HSE06 gives CdZnTe2 (space group Cm) a theoretical direct band gap of 1.83 eV, a theoretical band gap with SOC of 1.55 eV and a theoretical minimum direct band gap with spin-orbit coupling of 1.55 eV.